Computed values

Fe3CoB2 [Fmm2] was studied in optB86b-vdW (remark: doubtful: it includes the strain energy of another functional's geometry), where its formation energy per atom equals -0.31 eV/atom. VZr2S6 [P-31m] was studied in r2SCAN meta-GGA (remark: doubtful: it includes the strain energy of another functional's geometry), where its formation energy per atom equals -1.49 eV/atom. Within MACE-MPA-0 (machine-learned potential), Y2ZnGa [P4/mmm] is found to have a formation energy per atom of -0.50 eV/atom. Within r2SCAN meta-GGA, Al3Rh2Ni [P-3m1] is found to have a formation energy per atom of -0.95 eV/atom.